| formula | space group | case | theory | remark | surface formation energy [J/m2] |
|---|---|---|---|---|---|
| (100)-oriented Zn2Pt2Ba surface | I4/mmm, #139 | film 8.6 angstroms in thickness | HSE06 hybrid DFT | doubtful: it includes the strain energy of another functional's geometry | 0.91 |